First-principles data

PBE gives Zr substituting for Sc in half-Heusler ScPtSb (F-43m) (1 in 16) (remark: doubtful: it includes the strain energy of another functional's geometry) a substitution energy of 1.18 eV.
LDA gives the point defect Cu_Hg (next to 1 S and 3 Te) in Hg₂STe (R3m, no. 160) (1 out of 14) (remark: doubtful: it includes the strain energy of another functional's geometry) a substitution energy of -0.11 eV.
MACE-MPA-0 (machine-learned potential) predicts that the point defect W_Sc in B2 ScCu (Pm-3m, no. 221) (1 out of 16) has a substitution energy of 2.14 eV.
MACE-MPA-0+D3(BJ) (machine-learned potential) predicts that the point defect Hg_In (next to 1 As and 3 P) in In₂Ga₄P₅As (P1, no. 1) (1 out of 4) has a substitution energy of 0.80 eV.